First-principles data

Calculations on an In atom (bonded to 6 O; 3.56 Å from the defect) at an O vacancy holding two H (charge +2; as one H on metal and a hydroxyl; the missing O was bonded to 3 In and 1 Zn; nearest metals Zn at 1.8 Å, In at 2.2 Å, In at 2.3 Å, In at 2.8 Å and In at 3.0 Å) in a-In-Zn-O (cation ratio In:Zn = 1:1) with r2SCAN (remark: such values missed their lab check, which had only other elements; a learned potential made the glass) yield a QCC C_Q for In-115 of 235 MHz and a η (EFG) of 0.37.
With LAK on r2SCAN geometries, we obtain for an In atom (bonded to 5 O at 2.06 to 2.28 Å) in amorphous indium gallium zinc oxide with an atomic ratio of In:Ga:Zn = 10:1:1 (pristine, quenched model 7) (remark: such values missed their lab check, which had only other elements; a learned potential made the glass) a QCC C_Q for In-115 of 217 MHz.
Calculations on an In atom (bonded to 5 O; 2.90 Å from the defect) at interstitial H (charge -1; as a hydroxyl; nearest metals Ga at 2.5 Å, In at 2.5 Å, In at 2.9 Å, In at 2.9 Å and Ga at 2.9 Å) in a-In-Ga-O (cation ratio In:Ga = 2:1) with r2SCAN (remark: such values missed their lab check, which had only other elements; a learned potential made the glass; metals trap two of the electrons, and in HSE06 such forms are almost never as stable as charge +1; includes a lasting rearrangement of the glass) yield a QCC C_Q for In-115 of -147 MHz and a η (EFG) of 0.20.
With HSE06 on r2SCAN geometries, we obtain for an In atom (neighbours O at 2.18, 2.19, 2.30, 2.37 and 2.45 Å; H at 1.72 Å; nearest metal Ga at 3.10 Å; 1.72 Å from the defect) at an O vacancy with one H 3.2 Å away (charge -1; as H on metal; the missing O was bonded to 2 In, 1 Ga and 1 Zn; the metals nearest to the vacant site are Ga at 1.5 Å, In at 1.9 Å, In at 2.1 Å, Ga at 3.7 Å and In at 3.8 Å) in amorphous In-Ga-Zn oxide (In:Ga:Zn = 4:1:1) (remark: such values missed their lab check, which had only other elements; a learned potential made the glass; it may ionize in a larger cell; metals trap two of the electrons, and in HSE06 such forms are almost never as stable as charge +1; includes a lasting rearrangement of the glass) a QCC C_Q for In-115 of -427 MHz and a η (EFG) of 0.41.
Calculations on an In atom (bonded to 6 O; 3.45 Å from the defect) at an O vacancy with one H 2.9 Å away (charge -1; as H on metal; the missing O was bonded to 2 Ga and 1 Zn; the metals nearest to the vacant site are In at 2.1 Å, In at 2.1 Å, Zn at 2.2 Å, Zn at 3.3 Å and Ga at 3.4 Å) in amorphous indium gallium zinc oxide with an atomic ratio of In:Ga:Zn = 2:1:2 with HSE06 on r2SCAN geometries (remark: such values missed their lab check, which had only other elements; a learned potential made the glass; it may ionize in a larger cell; metals trap two of the electrons, and in HSE06 such forms are almost never as stable as charge +1; includes a lasting rearrangement of the glass) yield a QCC C_Q for In-115 of 71 MHz.
Calculations on an In atom (bonded to 6 O at 2.08 to 2.32 Å) (the highest in coupling of 3 such) in amorphous indium gallium zinc oxide with an atomic ratio of In:Ga:Zn = 3:1:1 (pristine, quenched model 5) with LAK on r2SCAN geometries (remark: such values missed their lab check, which had only other elements; a learned potential made the glass) yield a QCC C_Q for In-115 of 149 MHz.
Calculations on an In atom (bonded to 6 O; 2.50 Å from the defect) at interstitial H (charge +1; as a hydroxyl; nearest metals In at 2.5 Å, In at 2.5 Å, Ga at 2.5 Å, Ga at 2.5 Å and In at 2.9 Å) in amorphous indium gallium zinc oxide with an atomic ratio of In:Ga:Zn = 2:1:1 with LAK on r2SCAN geometries (remark: such values missed their lab check, which had only other elements; a learned potential made the glass) yield a QCC C_Q for In-115 of 299 MHz.
With HSE06 on r2SCAN geometries, we obtain for an In atom (neighbours O at 2.15, 2.18, 2.19 and 2.19 Å; H at 1.84 Å; nearest metal Zn at 2.86 Å; 1.84 Å from the defect) at an O vacancy holding one H (charge -1; as H on metal; the missing O was bonded to 4 In; nearest metals In at 1.7 Å, In at 2.4 Å, In at 2.4 Å, In at 2.8 Å and Zn at 3.4 Å) in amorphous In-Zn oxide (In:Zn = 5:1) (remark: such values missed their lab check, which had only other elements; a learned potential made the glass; metals trap two of the electrons, and in HSE06 such forms are almost never as stable as charge +1) a QCC C_Q for In-115 of 313 MHz and a η (EFG) of 0.37.
With LAK on r2SCAN geometries, we obtain for an In atom (bonded to 4 O; to 5 O without the defect; 2.99 Å from the defect) at interstitial H (charge -1; as a hydroxyl; nearest metals In at 2.5 Å, In at 2.6 Å, In at 2.8 Å, In at 3.0 Å and In at 3.3 Å) in a-In-Ga-O (cation ratio In:Ga = 3:1) (remark: such values missed their lab check, which had only other elements; a learned potential made the glass; it may ionize in a larger cell; metals trap two of the electrons, and in HSE06 such forms are almost never as stable as charge +1) a QCC C_Q for In-115 of -119 MHz.
Calculations on an In atom (bonded to 5 O at 2.04 to 2.26 Å) in amorphous In-Ga-Zn oxide (In:Ga:Zn = 5:1:3) (defect-free, quenched sample 5) with r2SCAN with semicore states (remark: such values missed their lab check, which had only other elements; a learned potential made the glass) yield a QCC C_Q for In-115 of 376 MHz.
With LAK on r2SCAN geometries, we obtain for an In atom (bonded to 5 O; to 4 O without the defect; 3.87 Å from the defect) at an O vacancy (charge +2; the missing O was bonded to 1 In and 2 Ga; nearest metals Ga at 1.9 Å, Ga at 2.3 Å, In at 2.5 Å, In at 3.0 Å and Ga at 3.2 Å) in amorphous indium gallium zinc oxide with an atomic ratio of In:Ga:Zn = 2:3:1 (remark: such values missed their lab check, which had only other elements; a learned potential made the glass) a QCC C_Q for In-115 of -184 MHz.
Calculations on an In atom (bonded to 6 O; to 5 O without the defect; 2.96 Å from the defect) at interstitial H (charge -1; as a hydroxyl; nearest metals Ga at 2.3 Å, Ga at 2.5 Å, Ga at 2.5 Å, Ga at 2.6 Å and In at 3.0 Å) in a-In-Ga-O (cation ratio In:Ga = 1:2) with LAK on r2SCAN geometries (remark: such values missed their lab check, which had only other elements; a learned potential made the glass; metals trap two of the electrons, and in HSE06 such forms are almost never as stable as charge +1; includes a lasting rearrangement of the glass) yield a QCC C_Q for In-115 of -308 MHz.